* the reaction CH2C* → CH2* + C* on Ru(0001): rev-vdW-DF2 C-C distance in the transition state (breaking bond) 2.03 Å, magnitude of the transition state's imaginary frequency (rigid slab) 341 cm-1, net Bader charge on the adsorbate in the transition state -0.79 e, zero-point correction to the forward barrier -0.10 eV